First-principles data

[HSE06] wurtzite GaN (space group P6_3mc), complex of an arsenic dopant on a nitrogen site and a beryllium dopant on a gallium site, charge 0, spin 1/2, about Cs symmetry, nucleus: Ga with 3 N at 1.92 to 1.93 Å and 1 As at 2.30 Å, 2.3 Å from the atom with the most spin: quadrupole coupling eQVzz/h of ⁶⁹Ga = 14.9 MHz, field-gradient asymmetry η = 0.44, net spin on the atom (in its Voronoi cell) = 0.016 electrons, net s spin on the atom (in its PAW sphere) = -0.002 electrons, net p spin on the atom (in its PAW sphere) = 0.003 electrons, net d spin on the atom (in its PAW sphere) = 0.005 electrons
[DD-PBE0 on HSE06 geometries] β-Ga2O3 (space group C2/m), complex of a beryllium dopant on a gallium site and a titanium dopant on a gallium site, charge +1, spin 1/2, on the Ga site with 4 O at a mean 1.84 Å and the Ga site with 6 O at a mean 2.00 Å, about Cs symmetry, nucleus: Ga with 6 O at 1.91 to 2.10 Å, 2.1 Å from the atom with the most spin, mean of 2 alike: quadrupole coupling eQVzz/h of ⁶⁹Ga = 20.9 MHz, net spin on the atom (in its Voronoi cell) = -0.006 electrons